Computed values

According to DFT (PBE), UMn2P2 (Pnma) has a formation energy per atom of -0.67 eV per atom.

According to r2SCAN meta-GGA, Mn2NiPt (P4/mmm, tetragonal) has a formation energy per atom of -0.53 eV per atom.

At the r²SCAN+U+rVV10 level, Tl3MoCl5 (C2, monoclinic) shows a formation energy per atom of -1.10 eV per atom.

At the r²SCANh level, HfSnO4 (P2/c) shows a formation energy per atom of -2.82 eV per atom.

According to r²SCAN+rVV10, Ag3Ti3I14 (P1, triclinic) has a formation energy per atom of -0.64 eV per atom.

According to optB86b-vdW, SnGeS2 (Pmc21) has a formation energy per atom of -0.42 eV per atom.

At the r2SCAN meta-GGA level, LiMgSbO4 (Imma, orthorhombic) shows a formation energy per atom of -2.12 eV per atom.

At the r²SCAN+rVV10 level, RbKPtC2 (Pnma, orthorhombic) shows a formation energy per atom of -0.10 eV per atom.